hexagonal hafnium manganese silicide (HfMn6Si6) (P6/mmm, no. 191) / DFT-r2SCAN / minimum Mn–Si interatomic distance: 2.43 angstrom / first-neighbor distance r(Si–Si): 2.43 angstrom / minimum Hf–Si interatomic distance: 2.71 angstrom
hexagonal chromium gallium tin nitride (Cr4GaSnN2) (P-6m2, no. 187) / DFT-r2SCAN / minimum Cr–N interatomic distance: 1.99 angstrom / minimum Cr–Ga interatomic distance: 2.71 angstrom / minimum Cr–Sn interatomic distance: 2.85 angstrom
tetragonal scandium nickel arsenide (ScNiAs2) (I4/mmm, no. 139) / DFT-r2SCAN / minimum Ni–As interatomic distance: 2.39 angstrom / first-neighbor distance r(As–As): 2.65 angstrom / minimum Sc–As interatomic distance: 2.81 angstrom
tetragonal yttrium rhodium platinum silicide (Y2Rh3PtSi4) (P-4m2, no. 115) / DFT-r2SCAN / minimum Rh–Si interatomic distance: 2.35 angstrom / minimum Pt–Si interatomic distance: 2.45 angstrom / minimum Y–Rh interatomic distance: 3.10 angstrom
monoclinic CaAsN (P2_1/m, no. 11) / DFT-r2SCAN / minimum As–N interatomic distance: 1.80 angstrom / minimum Ca–N interatomic distance: 2.36 angstrom
monoclinic barium zinc chloride (Ba2ZnCl6) (P2_1/c, no. 14) / r²SCAN+rVV10 / minimum Zn–Cl interatomic distance: 2.40 angstrom / minimum Ba–Cl interatomic distance: 3.09 angstrom
orthorhombic calcium zirconate (Pnma, no. 62) / DFT-r2SCAN / minimum Zr–O interatomic distance: 2.04 angstrom / minimum Ca–O interatomic distance: 2.29 angstrom
tetragonal V-Fe-Pd compound VFePd4 (P4/mmm, no. 123) / DFT-r2SCAN / minimum Fe–Pd interatomic distance: 2.63 angstrom / minimum V–Pd interatomic distance: 2.68 angstrom
trigonal calcium tin iridium oxide (CaSnIrO6) (P-31c, no. 163) / DFT-r2SCAN / minimum Ir–O interatomic distance: 1.93 angstrom / minimum Sn–O interatomic distance: 2.07 angstrom / minimum Ca–O interatomic distance: 2.38 angstrom
tetragonal yttrium nickel rhodium boride (YNiRh2B) (P4/mmm, no. 123) / DFT-r2SCAN / minimum Ni–B interatomic distance: 1.99 angstrom / minimum Rh–B interatomic distance: 2.09 angstrom / minimum Y–Rh interatomic distance: 2.88 angstrom
Y2Ir3ZnSi4 (P-4m2) / DFT-r2SCAN / minimum Ir–Si interatomic distance: 2.35 angstrom / minimum Zn–Si interatomic distance: 2.48 angstrom / minimum Y–Si interatomic distance: 3.11 angstrom
trigonal potassium thallium neptunium chloride (KTlNpCl6) (P-31c, no. 163) / r²SCAN+rVV10 / minimum Np–Cl interatomic distance: 2.61 angstrom / minimum K–Cl interatomic distance: 3.11 angstrom / minimum Tl–Cl interatomic distance: 3.16 angstrom
orthorhombic nickel iron gallium oxide (NiFeGaO4) (Imma, no. 74) / r²SCAN+U / minimum Fe–O interatomic distance: 1.88 angstrom / minimum Ga–O interatomic distance: 1.97 angstrom / minimum Ni–O interatomic distance: 2.04 angstrom
cubic gold titanium sulfide (AuTi2S4) (Fd-3m, no. 227) / DFT-r2SCAN / minimum Au–S interatomic distance: 2.41 angstrom / minimum Ti–S interatomic distance: 2.46 angstrom
tetragonal Ta4WGeB2 (I4/mcm, no. 140) / DFT-r2SCAN / first-neighbor distance r(B–B): 2.12 angstrom / minimum Ta–B interatomic distance: 2.41 angstrom / minimum W–B interatomic distance: 2.46 angstrom / minimum Ta–Ge interatomic distance: 2.65 angstrom
CaMn2AsN (Cmcm) / DFT-r2SCAN / minimum Mn–N interatomic distance: 1.87 angstrom / minimum Mn–As interatomic distance: 2.52 angstrom / minimum Ca–N interatomic distance: 2.64 angstrom